First-principles data

Compound & Symmetry & Case & Theory & Quadrupole coupling constant of ⁶⁷Zn [MHz] & Site spin magnetisation (Voronoi-cell integration) [electrons] \\
\hline
ZnO & - & complex formed by a missing Zn atom and a Li substitutional on Zn, charge -1, spin 1, about C1 symmetry, nucleus: Zn with 4 O at 1.95 to 1.97 Å, 1.97 Å from the atom with the most spin, the higher in isotropic coupling's size of 2 such & PBEsol on HSE06 geometries & 10.5 & 0.017 \\
InGaZnO4 & P2/m & W on In's site next to Zn on Ga's site, Ga and Zn ordered in rows, charge +1, spin 1/2, on the In site with 6 O at a mean 2.19 Å, about C1 symmetry, nucleus: Zn with 4 O at 1.96 to 2.04 Å, 3.61 Å from the atom with the most spin & PBEsol on HSE06 geometries & 8.09 & 0.002 \\